{"compound": "a-Si3N4 surface at coverages of 4.3 nm⁻² for NH2 and 4.3 nm⁻² for NH", "system": "etch step (*N)2(*NH)Si(NH2) + HF(g) → (*N)2SiF(NH2)···*NH2 (HF adding across the Si-N back bond (to *NH), with a neighbouring group of the surface as the proton's relay), at the Si that starts bonded to N at 1.71, N at 1.71, N at 1.81 and N at 1.85 Å, 1.16 nm² cell", "method": "r2SCAN+rVV10", "remark": "not checked against measurements; its edge-sharing tetrahedra may be unusually reactive; one patch of a glass that a learned potential made; one site of one small amorphous model; other bonds change too; the surface is metastable, as it has a lower form", "reaction energy (from the separated reactants to the product) [eV]": -2.96}
{"compound": "TiI3 on the Si/Ti-terminated C54 TiSi2(131) surface (a < b < c setting)", "method": "r2SCAN+rVV10//rev-vdW-DF2", "remark": "the same calculation in rev-vdW-DF2 missed its lab check", "adsorption energy (negative if bound) [eV]": -4.65, "formation energy (against Ti(s), HI(g) and H2(g)) [eV]": -7.47}
{"compound": "cleavage of the Ge-H bond in GeH(GeH3)2-H (Ge cluster model) by aqueous OH⁻", "system": "4 more waters included explicitly, 1 mol dm⁻³ etchant, proceeds directly with no adduct", "method": "ωB97M-V/SMD//B3LYP-D4", "remark": "this method missed its lab check", "Gibbs energy of the reactant complex relative to the separated reactants (25 °C) [kJ/mol]": 28.0, "Gibbs energy of the intermediate relative to the separated reactants (with the bond broken and a new group on the center, 25 °C) [kJ/mol]": 113.1, "Gibbs energy of the second transition state relative to the separated reactants (H transfer, 25 °C) [kJ/mol]": 119.5, "Gibbs energy of the product complex relative to the separated reactants (25 °C) [kJ/mol]": 21.2}
{"compound": "amorphous phase of InGaZnO4 (270 K/ps quench)", "system": "O atom (bonded to 1 In and 2 Ga; 2.44 Å from the defect) at interstitial H (charge +1; as a hydroxyl; nearest metals Ga at 2.3 Å, Ga at 2.5 Å, In at 3.2 Å, Ga at 3.4 Å and In at 3.5 Å)", "method": "DFT (r2SCAN)", "remark": "not checked against measurements; a learned potential made the glass; includes a lasting rearrangement of the glass; without the cell's charged background, about 0.2 eV higher per unit of positive charge; with the core hole its sign may differ", "initial-state O 1s binding-energy shift (relative to its element's mean in the defect-free film) [eV]": -0.47, "initial-state O 1s binding-energy shift (relative to the same atom without the defect) [eV]": -0.10}
{"compound": "a-InGaZnO (In:Ga:Zn = 2:1:2)", "system": "O atom (bonded to 2 In, 1 Ga and 1 Zn; 3.20 Å from the defect) at an O vacancy (charge 0; the missing O was bonded to 2 In, 1 Ga and 1 Zn; nearest metals Zn at 1.5 Å, In at 1.9 Å, Ga at 2.5 Å, In at 2.6 Å and Zn at 3.1 Å)", "method": "LAK on r2SCAN geometries", "remark": "such values missed their lab check; a learned potential made the glass", "quadrupole coupling C_Q of ¹⁷O [MHz]": -2.11}
{"compound": "CH2CHCHC* + O* → CHCHCHC* + OH* step on the (10-11) surface of Ru", "method": "harmonic transition-state theory on RPBE//rev-vdW-DF2", "remark": "a lower path, on which other bonds change too, may exist", "log10 of the forward rate constant in s⁻¹ (200 °C, per site at unit coverages)": -2.8, "log10 of the forward rate constant in s⁻¹ (300 °C, per site at unit coverages)": -0.1, "log10 of the forward rate constant in s⁻¹ (400 °C, per site at unit coverages)": 1.9, "log10 of the backward rate constant in s⁻¹ (300 °C, per site at unit coverages)": 1.7}
{"compound": "Al substituting for Ni at the asymmetric 35.4° grain boundary (1 -4 1)/(-11 -4 5) (Σ27) in CsCl-type NiAl", "system": "lowest arrangement found, 1.92 antisite atoms per nm²", "method": "PBEsol + Landauer transport", "remark": "the same calculation in r2SCAN missed its lab check on pure metals' clean boundaries", "specific resistance [fΩ m²]": 0.651, "mean electron reflection probability (incident from the (1 -4 1) grain) [%]": 39.1, "mean electron reflection probability (incident from the (-11 -4 5) grain) [%]": 40.6, "Landauer conductance per area [×10¹⁵ S/m²]": 0.6128}
{"compound": "the reaction AlH(Me-amd)* → AlH* + Me-amd* on Ir(111)", "system": "Me-amd: N,N'-dimethylacetamidinate", "method": "harmonic transition-state theory on r2SCAN+rVV10//rev-vdW-DF2", "remark": "the same calculation in rev-vdW-DF2 missed its lab check on barriers", "log10 of the backward rate constant in s⁻¹ (300 °C, per site at unit coverages)": 10.5}
{"compound": "clean anatase TiO2(101) surface", "system": "ordered monolayer of the carboxylic acid C12H24O2 (R-COOH → RCOO* + H*, R = undecyl, H* on a surface anion), 3.45 × 10¹⁴ molecules/cm², 2 per cell", "method": "rev-vdW-DF2", "number of gauche bonds in the tails [per cell]": 0, "mean number of bonds to the surface [per molecule]": 1.5, "mean bond length from the molecule's O to the surface's Ti [Å]": 2.04}
{"compound": "the reaction Mo(PhEt)2* → Mo(cyclo[C(CHCH3)CHCHCHCHCH])(PhEt)* + H* on Mo(110) precovered with 4.6 O per nm²", "system": "1.75 nm² cell, PhEt: ethylbenzene", "method": "rev-vdW-DF2", "C-H distance in the transition state (breaking bond) [Å]": 1.50, "magnitude of the transition state's imaginary frequency (rigid slab) [cm-1]": 838, "net Bader charge on the adsorbate in the transition state [e]": -0.66, "zero-point correction to the forward barrier [eV]": -0.15}
{"compound": "gas-phase reaction AsMe2(SiH3) → AsMe2 + SiH3", "method": "CCSD(T)//PBE0-D3(BJ)", "bond dissociation enthalpy at 298 K [kJ/mol]": 263.3}
{"compound": "gas-phase reaction Co(MeCp)2 → Co(MeCp) + MeCp", "method": "CCSD(T)//PBE0-D3(BJ)", "remark": "not checked against measurements; a ground state's spin is unsure; a large T1 diagnostic; the program warned about an electronic state", "bond dissociation enthalpy at 298 K [kJ/mol]": 437.0}
{"compound": "yttrium and niobium co-doped HfO2, monoclinic P21/c polymorph, 3.12% and 3.12% of cation sites respectively", "system": "unstressed, disorder represented by a single Hf30YNbO64 quasirandom cell", "method": "hybrid DFT (HSE06)", "remark": "not checked against measurements", "calculated band gap (counting any defect levels) [eV]": 4.58}
{"compound": "a-InGaZnO (In:Ga:Zn = 2:1:1)", "system": "Ga atom (bonded to 5 O; to 4 O without the defect; 2.64 Å from the defect) at interstitial H (charge -1; as a hydroxyl; nearest metals Ga at 2.5 Å, Ga at 2.6 Å, In at 2.8 Å, Ga at 3.1 Å and Ga at 3.1 Å)", "method": "DFT (r2SCAN)", "remark": "not checked against measurements; a learned potential made the glass; it may ionize in a larger cell; metals trap two of the electrons, and in HSE06 such forms are almost never as stable as charge +1; includes a lasting rearrangement of the glass; without the cell's charged background, about 0.2 eV higher per unit of positive charge; with the core hole its sign may differ", "initial-state Ga 1s binding-energy shift (relative to its element's mean in the defect-free film) [eV]": 0.34, "initial-state Ga 1s binding-energy shift (relative to the same atom without the defect) [eV]": 0.13}
{"compound": "Si2ON2", "space_group": "Cmc21", "system": "Fe on Si's site", "method": "r2SCAN with HSE06 band edges", "remark": "a further charge may be stable; this method missed its lab check", "highest stable charge [e]": 1, "lowest stable charge [e]": -2}
{"compound": "Co(0001) (clean surface)", "system": "surface Co atom (bonded to H and 9 Co, and to S of the adsorbate; 0.1 Å above the adsorbate-free surface's top heavy atom) beside reacted BuSH (split into C4H9S (on Co) and H (on Co)), adsorbate coverage of 1.19 per nm²", "method": "RPBE ΔSCF on r2SCAN+rVV10 geometries", "remark": "its lab check passed, but had no case like this; its calibration, in a metal, may not carry over; other products may be lower; about the mean of a spin-split line", "core-level Co 2p3/2 binding energy (from the Fermi level, calibrated to one measured line) [eV]": 778.17}
{"compound": "amorphous SiO2 bearing 4.1 OH groups per square nanometer", "system": "N atom (in C12H31MoN4; bonded to H, 2 C and Mo) of reacted Mo(NtBu)2(NMe2)2 (turned into C12H31MoN4 (with H from the slab, on O)), adsorbate coverage of 0.34 per nm²", "method": "PBEsol ΔSCF on r2SCAN+rVV10 geometries", "remark": "its lab check passed, but had no case like this; one small patch, and a learned potential made the glass; the surface is metastable, as it has a lower form; other products may be lower", "core-level N 1s binding energy (from the vacuum level of the adsorbate-free surface, calibrated to one measured line) [eV]": 405.23}
{"compound": "hydroxylated monoclinic HfO2(-111), with 2.3 terminal OH and 2.3 bridging OH per nm²", "system": "N atom (bonded to H and 2 Si, and to Hf of the surface; donating an H bond to O) of intact adsorbed SiMe3(NHSiMe3), coverage 0.76 per nm²", "method": "r2SCAN ΔSCF on r2SCAN+rVV10 geometries", "remark": "not checked against measurements", "core-level N 1s binding-energy shift (relative to N bonded to H and 2 Si in gaseous SiMe3(NHSiMe3)) [eV]": 0.10, "initial-state part of the N 1s shift (relative to N bonded to H and 2 Si in gaseous SiMe3(NHSiMe3)) [eV]": 1.51, "final-state (screening) part of the N 1s shift (relative to N bonded to H and 2 Si in gaseous SiMe3(NHSiMe3)) [eV]": -1.41}
{"compound": "TaP", "space_group": "I41md, #109", "system": "free-standing (100) slab, 0.66 nm thick,, 4-layer slab", "method": "PBEsol on rescaled r2SCAN geometries", "remark": "this method missed its lab check on elements' work functions", "work function [eV]": 4.86}
{"compound": "a-InGaZnO (In:Ga:Zn = 10:1:1)", "system": "O atom (bonded to 3 In and 1 Zn; 2.68 Å from the defect) at interstitial H (charge -1; as a hydroxyl; nearest metals In at 2.5 Å, In at 2.8 Å, In at 2.8 Å, Ga at 2.8 Å and Zn at 2.9 Å)", "method": "DFT (r2SCAN)", "remark": "such values missed their lab check; a learned potential made the glass; it may ionize in a larger cell; metals trap two of the electrons, and in HSE06 such forms are almost never as stable as charge +1; includes a lasting rearrangement of the glass", "quadrupole coupling C_Q of ¹⁷O [MHz]": 2.25, "field-gradient asymmetry η": 0.03}
{"compound": "corundum (Al2O3)", "system": "substitutional Mg on the Al site, defect charge -1, conc. 1E20 cm-3, w/o free-carrier scattering, directional avg.", "method": "r2SCAN + T-matrix and Boltzmann transport", "remark": "this method missed its lab check on dopants that give free carriers; the defect's scattering is probably a little low", "lattice thermal conductivity at 200 K [W/(m K)]": 72.8, "lattice thermal conductivity at 400 K [W/(m K)]": 26.3, "lattice thermal conductivity at 600 K [W/(m K)]": 16.7}
{"compound": "a-Si:H supercell of composition H12Si108 (hydrogen atomic fraction 10%)", "system": "one CH4 molecule, at one cell's bottleneck, in a ring of 11 Si atoms, centred 2.05 Å from the nearest atom of the undisturbed glass, closest contact H to Si 1.78 Å, at the transition state", "method": "r2SCAN+rVV10", "remark": "a learned potential made the glass; bonds of the glass change; a lower path may be missing", "harmonic wavenumber of the guest with the glass held still (highest mode) [cm-1]": 3150, "harmonic wavenumber of the guest with the glass held still (2nd highest mode) [cm-1]": 3130, "harmonic wavenumber of the guest with the glass held still (3rd highest mode) [cm-1]": 2980, "harmonic wavenumber of the guest with the glass held still (4th highest mode) [cm-1]": 2580, "harmonic wavenumber of the guest with the glass held still (5th highest mode) [cm-1]": 1510, "harmonic wavenumber of the guest with the glass held still (6th highest mode) [cm-1]": 1420}
{"compound": "bare, unpassivated (110) InP", "system": "Cl atom (in Cl3Hf; bonded to Hf; Cl-Hf 2.28 Å) of the adsorbed product of the step HfCl4 → HfCl3* + Cl*, adsorbate coverage of 0.68 per nm²", "method": "HSE06 ΔSCF on r2SCAN+rVV10 geometries", "remark": "its lab check passed, but had no case like this; the product may have lower forms", "core-level Cl 2p3/2 binding energy (from the vacuum level of the adsorbate-free surface, calibrated to one measured line) [eV]": 204.72}
{"compound": "the reaction Zn(C2H5)* → Zn* + C2H5* on Ni(111)", "method": "harmonic transition-state theory on rev-vdW-DF2", "remark": "this method missed its lab check on barriers", "log10 of the forward rate constant in s⁻¹ (200 °C)": 4.8, "log10 of the forward rate constant in s⁻¹ (300 °C)": 6.1, "log10 of the forward rate constant in s⁻¹ (400 °C)": 7.0, "log10 of the backward rate constant in s⁻¹ (300 °C, per site at unit coverages)": 6.8}
{"compound": "CdF2(111)", "system": "reaction Cd(hfac)2* → Cd vacancy + Cd(hfac)2(g) at a top Cd atom (originally bonded to 7 F), 1.50 nm² cell", "method": "RPBE//r2SCAN+rVV10", "remark": "not checked against measurements", "desorption energy of the etch product [eV]": -0.72}
{"compound": "AbbA BccB-stacked parallel GaSe bilayer", "system": "anions in capital letters, lowest plane first, electric field D/ε0 applied along the stacking axis, positive bottom to top, atoms not allowed to move", "method": "HSE06 on r2SCAN+rVV10 geometries", "remark": "not checked against measurements", "calculated band gap at -2 V/nm [eV]": 2.391, "calculated band gap at 0 V/nm [eV]": 2.464, "calculated band gap at 2 V/nm [eV]": 2.383}
{"compound": "diffusion of subsurface O toward the Al/Sc-terminated Al3Sc(111) surface", "system": "1.1 O atoms/nm², from the most stable subsurface site within 2.15 Å of the surface to the most stable surface site", "method": "r2SCAN+rVV10 on rescaled rev-vdW-DF2 geometries", "remark": "not checked against measurements", "overall barrier (without zero-point energy) [eV]": 0.42}
{"compound": "the aqueous cleavage of the Si-N bond of Si(OSiH3)2(NH2)-NHSiH3 (a cluster model of silicon oxynitride) by HF with H3O⁺", "system": "3 further explicit waters, etchant at 1 mol/L, its parts already together, associative path", "method": "ωB97M-V/SMD//B3LYP-D4", "remark": "this method missed its lab check", "electronic energy of the third intermediate relative to the separated reactants (adduct) [kJ/mol]": -166.7, "electronic energy of the fourth transition state relative to the separated reactants (Si-N breaks) [kJ/mol]": -119.9, "electronic energy of the product complex relative to the separated reactants [kJ/mol]": -188.2}
{"compound": "isolated system of one neutral rhodium atom and one neutral silver atom", "system": "energetically most favorable electronic state identified", "method": "scalar-relativistic r2SCAN", "energy of the next electron configuration found above the lowest (1.6 Å apart) [eV]": 0.22, "energy of the next electron configuration found above the lowest (1.8 Å apart) [eV]": 0.07, "energy of the next electron configuration found above the lowest (2 Å apart) [eV]": 0.15, "energy of the next electron configuration found above the lowest (2.2 Å apart) [eV]": 0.17, "energy of the next electron configuration found above the lowest (2.4 Å apart) [eV]": 0.16}
{"compound": "step in which adsorbed IrCl(CO)3 and adsorbed AlH3 react to give adsorbed Ir(CO)3 and adsorbed AlH3Cl on Al/Ir-terminated IrAl(110)", "method": "harmonic transition-state theory on rev-vdW-DF2", "remark": "this method missed its lab check on barriers; a bond is so stretched that an adsorbate may be little more than its pieces; the path may rise further; the barrier may be far too high, as the path may not begin at the reactant's lowest pose; only an estimate, as no saddle converged", "log10 of the forward rate constant in s⁻¹ (200 °C, per site at unit coverages)": 0.9, "log10 of the forward rate constant in s⁻¹ (300 °C, per site at unit coverages)": 2.9, "log10 of the forward rate constant in s⁻¹ (400 °C, per site at unit coverages)": 4.3, "log10 of the backward rate constant in s⁻¹ (300 °C, per site at unit coverages)": -6.3}
{"compound": "TiAl2", "space_group": "Cmmm, #65", "system": "off-stoichiometric with 0.2 at% extra Al, axes chosen so that a < b", "method": "PBEsol + dilute-defect thermodynamics", "remark": "the same calculation in r2SCAN missed its lab check on diffusion in compounds; a lower path may exist", "effective activation energy at 300 °C of diffusion by the divacancy, formation plus migration (along a) [eV]": 4.13, "effective activation energy at 300 °C of diffusion by the Ti interstitial, formation plus migration (along a) [eV]": 6.10}
{"compound": "a-SiCN:H with 21 at.% H (modeled as Si46N32C26H28)", "system": "reaction Si-N + NH3 → Si-NH2 + H-N of one molecule with one Si-N bond, at one 1.84 Å bond picked for a low transition state, with the attacked Si bonded to 1 N and 3 C, and the leaving N to 3 Si at angles of 84° and 132° to the bond, in the product", "method": "r2SCAN+rVV10", "remark": "the glass is a bond-switching model", "Bader charge of the attacked Si [e]": 2.84, "Bader charge of the leaving N [e]": -2.00, "Bader charge of the molecule's N [e]": -1.62, "Bader charge of the transferred H [e]": 0.47}